{"compound": "a-InGaZnO4 (cooling rate 3 K/ps)", "system": "Zn atom (bonded to 5 O; to 4 O without the defect; 3.83 Å from the defect) at interstitial H (charge -1; as H on metal; nearest metals Zn at 1.8 Å, In at 1.9 Å, Zn at 2.5 Å, In at 3.4 Å and Zn at 3.5 Å)", "method": "LAK on r2SCAN geometries", "remark": "such values missed their lab check; a learned potential made the glass; usually not the lowest form at this charge; includes a lasting rearrangement of the glass", "C_Q(⁶⁷Zn) [MHz]": 26.5}